- (001)-oriented HgAg2SiTeS3 surface (#8): r2SCAN+rVV10 γ_surf 0.42 J m⁻²
- (100)-oriented NbHf15O32 surface (#1): r2SCAN meta-GGA γ_surf 1.44 J m⁻²